Simulation summary

Crystal & Space group & Case & Theory & Result \\
\hline
BaAuAgGe$_2$(100) surface & I$\bar{4}$m2, tetragonal & 4.6 Å thick film & r²SCAN+SOC & calculated band gap 0.0 eV \\
Sr$_5$Pb$_3$F & Fmmm, orthorhombic & N incorporated on the F sublattice (NF), 1 out of 4 & DFT (r2SCAN) & ΔE$_{sub}$ 6.1 eV \\